Calculated properties

cubic iridium [No. 225], free-standing 0.77 nm thick (100) film, 4 atomic layers, with 6.7 O atoms/nm² adsorbed in an ordered layer on the top face / DFT-r2SCAN / height of O above the film's highest atom 1.29 Å / shortest distance from adsorbed O to Ir 1.92 Å